ordered GaSe0.5S0.5 in P3m1, No. 156 by PBE+D3(BJ) => average electron effective mass 0.17 mₑ
Mg5HgS6 in P3m1, No. 156 by r2SCAN meta-GGA => average electron effective mass 0.30 mₑ
Ga5AlSb6 in P3m1, No. 156, pressure: 1.5 GPa by r2SCAN+rVV10 => average electron effective mass 0.05 mₑ
orthorhombic ZnSiN2 in Pna21, +1.5% uniaxial strain along [010] by DFT (PBE) => average electron effective mass 0.32 mₑ
ordered Ge2.5Si0.5N4 in R-3m, No. 166 by DFT (PBE) => average electron effective mass 0.40 mₑ
InGaO3 in Cm, +0.75% shear strain between [010] and [100] by DFT (PBE) => average electron effective mass 0.16 mₑ
GeZrSi2O8 in I-4m2, No. 119 by r2SCAN meta-GGA => average electron effective mass 0.42 mₑ
ordered ZnTe0.75S0.25 in P-43m, No. 215, -2.4% (001) biaxial strain by DFT (PBE) (remark: doubtful) => average electron effective mass 0.25 mₑ
ordered GeS0.375Se0.25Te0.375 in C2/m, No. 12 by r2SCAN meta-GGA (remark: doubtful: the gap is so narrow that the bands may be inverted) => average electron effective mass 0.24 mₑ
Pb2SnTiO6 in Pmm2 by DFT (PBE) => average electron effective mass 0.81 mₑ
T2-MgAl2C2, biaxially strained by +2.4% in the (0001) plane, cell otherwise fixed by GLLB-SC => average electron effective mass 0.39 mₑ
LiGeNbO5 in Pnma, No. 62, ε_[100] = -0.5%, uniaxial by DFT (PBE) (remark: doubtful) => average electron effective mass 1.83 mₑ
ordered Ge0.5Si0.5O2 in Cmmm, No. 65 by DFT (PBEsol) => average electron effective mass 0.33 mₑ
InAl2N3 in P63mc by DFT (PBE) => average electron effective mass 0.22 mₑ
ordered AlP0.75As0.25 in Pm, No. 6, -1.5% (100) biaxial strain by DFT (PBEsol) => average electron effective mass 0.32 mₑ
LaLuTa2O8 in C2, No. 5, -3.6% (100) biaxial strain by r2SCAN+rVV10 => average electron effective mass 1.36 mₑ
WS2 in P6_3/mmc, No. 194, [11-20]–[0001] shear strain: +1.5% by PBE+D3(BJ) (remark: doubtful) => average electron effective mass 0.50 mₑ
HfSn3O8 in Cmmm, No. 65 by DFT (PBEsol) => average electron effective mass 0.27 mₑ
WSeTe in P-6m2, No. 187, -1.5% (0001) biaxial strain by r2SCAN+D3(BJ) => average electron effective mass 0.46 mₑ
Ba2SnTiO6 in Amm2, No. 38, ε_[001] = +1%, uniaxial by DFT (PBEsol) => average electron effective mass 0.44 mₑ
In2SbCl, sheet by r2SCAN meta-GGA => average electron effective mass 0.23 mₑ
Tl2Au2SnS4 in Ibam, No. 72 by DFT (PBEsol) => average electron effective mass 0.38 mₑ
Mg5CdO6 in C2/m by MS2 => average electron effective mass 0.33 mₑ
ordered PbZr0.5Ti0.5O3 in Amm2, No. 38 by vdW-DF-C09 => average electron effective mass 0.30 mₑ